{"compound": "tetragonal Ca2F2Po", "space_group": "I4/mmm, tetragonal", "method": "r2SCAN shifted to the HSE06 gap", "refractive index at 589 nm (E ⊥ c)": 2.66, "n_c(589 nm)": 2.23}